First-principles data

fcc Rh symmetric tilt Σ5 (310)/[001] GB with In solute, 1 solute atom per 0.91 nm² by r2SCAN (remark: this method missed its lab check) → energy change on moving the solute from a substitutional site in bulk Rh to the most stable segregation site -0.69 eV